The etch step (*Ge)(*Si)(*SiH)Ge(OH) + H2O(g) + H2O(g) → (*Ge)(*SiH)Ge(OH)2 + *SiH + H2O(g) (H2O breaking the Ge-Si back bond, with a second H2O as the proton's relay) on hydrogen-passivated Si0.5Ge0.5(100)-2×1 surface with a single H bonded to every dimer atom (at the Ge that starts bonded to O at 1.81, Si at 2.40, Si at 2.48 and Ge at 2.45 Å, whose 2.40 Å bond breaks, 1.22 nm² cell) was studied in HSE06-D3(BJ)//r²SCAN+rVV10 (remark: not checked against measurements; one random arrangement of the alloy), where its pre-reaction coadsorption energy of the two molecules (negative values indicate binding) equals -0.91 eV, its energy of reaction for infinitely separated reactants and products equals 0.43 eV, its energy of the adsorbed products relative to the separated reactants equals -0.02 eV and its E_des of the gaseous product equals 0.45 eV.
The recoil ejection of ZnF from the surface of (10-10) surface of wurtzite ZnO, originally clean, then F-substituted (O replaced by 2 F, 4.5 per nm²) (kick along the outward normal to the group ZnF as a whole with ligands that it shared with its neighbours, which has 1 Zn-O, 4 Zn-F and 1 F-Zn bonds to the surface and whose Zn lies 0.88 Å below the highest atom, 1.34 nm² cell at 0 K, one trajectory after a recoil of 7.219 eV, the departing fragment being the kicked atoms with any ligands that hung on them, less any that have broken away) was studied in r²SCAN molecular dynamics (remark: may be off, as the trajectory didn't conserve energy well), where its height gained by the departing fragment at t = 129.2 fs equals 3.53 Å, its height gained by the departing fragment at t = 164.12 fs equals 4.02 Å, its height gained by the departing fragment at t = 199.18 fs equals 4.50 Å and its height gained by the departing fragment at t = 235.18 fs equals 5.03 Å.
Within rev-vdW-DF2, the band of the bend of OH bonded to Si (mixed with the Si-O stretch of OH bonded to Si; motion of the slab's own bonds; 2 modes per cell) at the reacting site before the step O-H* + SiMe3(NEt2) → O-SiMe2(NEt2)* + CH4 on α-cristobalite SiO2(101) with a single-silanol density of 4.9 nm⁻² (1.6 nm² cell) (remark: such values missed their lab check in r2SCAN+rVV10) is found to have an intensity-weighted mean harmonic frequency of 976 cm⁻¹.
the reaction CHCOH* → CHCO* + H* on Al/Ru-terminated RuAl(110) was studied in harmonic transition-state theory on r²SCAN+rVV10//rev-vdW-DF2 (remark: the same calculation in rev-vdW-DF2 missed its lab check on barriers; the slab's lower magnetic state isn't used), where its log10 k_fwd (s⁻¹) at 200 °C equals 4.5, its log10 k_fwd (s⁻¹) at 300 °C equals 6.1, its log10 k_fwd (s⁻¹) at 400 °C equals 7.2, its log10 of the backward rate constant in site⁻¹ s⁻¹ at 300 °C and unit coverages equals 0.5 and its log10 of the reaction probability per gas-surface collision at 300 °C equals 0.0.
Within PBEsol on HSE06 geometries, Si on Hf's site next to Y on Hf's site in HfSiO4 (space group I41/amd) (charge -2, spin 1/2, about C1 symmetry, nucleus: O with 2 Si at 1.65 to 1.75 Å and 1 Hf at 2.31 Å, 1.75 Å from the atom with the most spin) is found to have a ¹⁷O isotropic hyperfine coupling constant of -72.9 MHz, an anisotropic part b of the ¹⁷O hyperfine interaction (A∥ = a_iso + 2b) of -7.06 MHz, a ¹⁷O nuclear quadrupole coupling e²Qq/h of -4.56 MHz and a Voronoi spin population of the atom of 0.048 electrons.
SiBrI2* → SiI2* + Br* on C49 TiSi2(021) (Si-terminated, a < c < b setting) was studied in harmonic transition-state theory on rev-vdW-DF2 (remark: this method missed its lab check on barriers; an adsorbate has partly split; the surface itself rearranges), where its log10 of the backward rate constant in site⁻¹ s⁻¹ at 300 °C and unit coverages equals 5.0.
The etch step *Ga + *AsH2 + HF(g) → *Ga-F + AsH3(g) (HF turning AsH2 into AsH3, with its F going to Ga; once the site has reacted with 2 HF) on bare In0.5Ga0.5As(110) (1.46 nm² cell) was studied in r²SCAN+rVV10 (remark: the alloy is an ordered stand-in), where its ΔE_ZPE of adsorption into the pre-reaction state equals 0.08 eV and its ZPE contribution to the overall reaction energy (reactants and products both separated) equals -0.05 eV.
One impact of a neutral 35 eV Ar atom on bare TiN(100) (incident along the normal, aimed at a point 0.1 Å from the middle of the widest gap between the top atoms, on a line that passes 1.40 Å from N at the top and 1.58 Å from N at the top, slab at 0 K) was studied in r²SCAN molecular dynamics (remark: one trajectory, not a mean), where its kinetic energy of the atoms remaining in or on the target in the last MD frame (266 fs) equals 7.35 eV, its net potential energy gained by the end of the 266 fs simulation equals 12.37 eV and its energy dissipated by the damping representing the surrounding solid by the end of the 266 fs run equals 8.27 eV.
Within r2SCAN meta-GGA, Gd on Ge's site in rutile GeO2 (space group P42/mnm) is found to have a Bader charge on Gd for defect charge state q = -1 of 2.19 e.
Within RPBE ΔSCF on r²SCAN+rVV10 geometries, a surface Ta atom (bonded to 2 H and 10 Ta, and to 2 Si of the adsorbate; 0.1 Å above the adsorbate-free surface's top heavy atom) beside reacted Si2H6 (split into H2Si2 (on Ta) and 4 × H (on Ta)) on Ta(110) (clean surface) (coverage 0.81 per nm²) (remark: its lab check passed, but had no case like this; other products may be lower) is found to have a binding energy of the Ta 4f7/2 photoemission line (zero at the Fermi level, calibrated using one measured line) of 22.07 eV and a ΔBE(Ta 4f7/2) vs. the substrate peak of 0.51 eV.
the Si-Si + 2Cl complex at a regular bond near the nitrided SiO2/Si(001) interface (1.2 Å into the Si from interface 1) was studied in HSE06 hybrid DFT (remark: one site in one model; the defect moves or rebonds away from this site; not checked against measurements), where its passivation energy relative to Cl2 molecules (negative if exothermic) with the Fermi level at Si midgap equals -0.65 eV and its passivation reaction energy (negative if exothermic) from 2 HCl, releasing H2 (Fermi level at mid-gap of Si) equals 1.31 eV.
BN in the cubic F-43m structure with 3.12% of the N atoms replaced by Si (2.7×10²¹ cm⁻³) (periodic array of neutral dopants, at the undoped r2SCAN lattice, site symmetry 3m, no spin-orbit coupling) was studied in TASK on r²SCAN geometries (remark: not checked against measurements; another form is close in energy, and other methods may prefer it), where its computed mean energy of the lowest minority-spin Si p level in the gap (above the valence band edge) equals 2.02 eV, its computed bottom of the lowest minority-spin Si p level in the gap (above the valence band edge) equals 1.77 eV, its computed top of the lowest minority-spin Si p level in the gap (above the valence band edge) equals 2.28 eV, its filling of the lowest minority-spin Si p level in the gap equals 100 % and its share on Si of the lowest minority-spin Si p level in the gap equals 27 %.
Within r²SCAN on PBEsol geometries, randomly placed Hf atoms on Mo sites in Mo (space group Im-3m) (12.0 per 100 lattice sites) is found to have a Fermi-level DOS per atom of 0.49 states/(eV atom).
Within r²SCAN with semicore states, an O atom (bonded to 3 In and 1 Zn at 1.94 to 2.28 Å) in amorphous In-Zn oxide (In:Zn = 1:2) (defect-free, quenched sample 5) (remark: such values missed their lab check; a learned potential made the glass) is found to have a ¹⁷O quadrupolar coupling constant C_Q of -2.96 MHz.
Within r2SCAN meta-GGA, CoAl (space group Pm-3m) (in shear on (112) along [-1-11], other stresses relaxed) is found to have a linear-elastic shear modulus of 125 GPa.
Within r²SCAN+rVV10, the removal of one surface atom as CH2(g) on diamond(100)-(2×1) with each dimer atom capped by one H, plus 2.0 nm⁻² adsorbed HF (1.01 nm² cell) (remark: not checked against measurements; a rebuilt layer, which a real surface needn't reach; an upper bound) is found to have a lowest removal energy found among the sites, with any ligands supplied by the surface of 5.95 eV.
Within GGA-PBEsol, a single Co adatom on Cu(111) with Mo in a quarter of its top layer (remark: functionals disagree on its spin; the added element's arrangement is assumed) is found to have a closest Cu separation at the diffusion saddle point (lowest-barrier hop) of 2.20 Å, an elevation above the unadsorbed surface's outermost atom at the activated state of the easiest hop of 1.26 Å, a Bader charge at the transition state for the most favourable hop of -0.01 e and a size of the adatom's Hirshfeld spin moment at the activated state of the easiest hop of 1.61 Bohr magnetons.
Within RPBE//rev-vdW-DF2, the reaction Si2H6* → 2 SiH3* on Co/Si-terminated CoSi(100) precovered with 0.6 iPr-dad per nm² (1.56 nm² cell, iPr-dad: 1,4-diisopropyl-1,4-diazabutadiene) (remark: the clean surface's value is doubtful; the clean surface's cell may differ in width) is found to have a ΔETS relative to the clean surface (gas-phase reference for both) of 0.03 eV.
Within HSE06-D3(BJ)//r²SCAN+rVV10, the etch step (*Si)2(*SiH)SiCl + Cl2(g) → (*Si)(*SiH)SiCl2 + *SiCl (Cl2 breaking the Si-Si back bond) on Si(100)-(2×1), with one H on each dimer atom (1.18 nm² cell) (remark: not checked against measurements) is found to have an energy of the product relative to the separated reactants of -1.83 eV.
An O atom (bonded to 4 In; 3.68 Å from the defect) at an O vacancy holding two H (charge +2; as one H on metal and a hydroxyl; the missing O was bonded to 3 In; nearest metals In at 1.9 Å, In at 2.3 Å, In at 2.7 Å, Zn at 3.3 Å and Zn at 3.4 Å) in amorphous In-Zn-O with In:Zn = 1:1 was studied in r2SCAN meta-GGA (remark: such values missed their lab check; a learned potential made the glass; includes a lasting rearrangement of the glass; the sign means little, as η is near 1), where its ¹⁷O quadrupolar coupling constant C_Q equals -0.84 MHz and its electric-field-gradient (EFG) asymmetry η equals 0.99.
An In atom (neighbours O at 2.10, 2.13, 2.15, 2.17 and 2.21 Å; nearest metal In at 3.20 Å; 4.49 Å from the defect) at an O vacancy with one H 2.9 Å away (charge 0; as H on metal; the missing O was bonded to 3 In; the metals nearest to the vacant site are In at 2.1 Å, In at 2.5 Å, In at 2.6 Å, Ga at 2.7 Å and Ga at 3.1 Å) in a-In–Ga–Zn–O with cation ratio In:Ga:Zn = 2:1:3 was studied in LAK on r²SCAN geometries (remark: a learned potential made the glass; the structure isn't a minimum in HSE06; it may ionize in a larger cell; this form is never the stable one in HSE06), where its integrated s spin density within the atom's PAW sphere equals 0.004 electrons, its p component of the local spin magnetization in the PAW sphere equals 0.000 electrons and its net spin of d character in the atom's projector augmented-wave sphere equals 0.001 electrons.
Within r2SCAN meta-GGA, the Ga-Nb pair (Ga_Zr–Nb_Zr) in monoclinic ZrO2 (charge 0) is found to have an average partial charge from Bader analysis of 2 oxygen atoms 3.0 Å away from the defect center of -1.27 e, a net atomic charge from Bader analysis for one Zr atom 3.1 Å from the center of the defect of 2.67 e, an average partial charge from Bader analysis of 2 oxygen atoms 3.2 Å away from the defect center of -1.31 e, an average partial charge from Bader analysis of 2 oxygen atoms 3.8 Å away from the defect center of -1.33 e, a net atomic charge from Bader analysis for one Zr atom 4.4 Å from the center of the defect of 2.67 e and a net atomic charge from Bader analysis for one Zr atom 5.2 Å from the center of the defect of 2.67 e.
Within r²SCAN+rVV10, Ga-substituted Pbca ZrO2 (antipolar orthorhombic), Ga/(all cations) = 12.5%, compensating O vacancy site fraction = 3.12% (clamped to the polar phase's (111) plane at +2% biaxial strain, in its own lowest orientation, one quasi-random Zr28Ga4O62 cell) is found to have an effective coordination number around Ga of 5.0, a mean bond length at Ga sites of 1.970 Å, an effective coordination number around Zr of 6.5, a mean bond length at Zr sites of 2.148 Å, an effective coordination number around O of 3.3 and a mean bond length at O sites of 2.124 Å.
the reaction Ni(CH2CHCH2)(Cp)* → Ni(cyclo[CCHCHCHCH])(CH2CHCH2)* + H* on Al-terminated Ni2Al3(10-11) was studied in harmonic transition-state theory on optB88-vdW//rev-vdW-DF2 (remark: the same calculation in rev-vdW-DF2 missed its lab check on barriers; the path may rise further; only an estimate, as no saddle converged), where its log10 k_fwd (s⁻¹) at 200 °C equals 12.1, its log10 k_fwd (s⁻¹) at 300 °C equals 12.2, its log10 k_fwd (s⁻¹) at 400 °C equals 12.2 and its log10 of the reaction probability per gas-surface collision at 300 °C equals 0.0.